Calculated properties

| Crystal | Symmetry | Method | Result |
|---|---|---|---|
| LaI2 | P21/m | r2SCAN+rVV10 | density 5.26 g/cm³; energy above competing phases 39 meV/atom; cohesive energy 3.99 eV/atom |
| NaLiTcO4 | Imma | r2SCAN meta-GGA | Bader charge of O -1.05 e |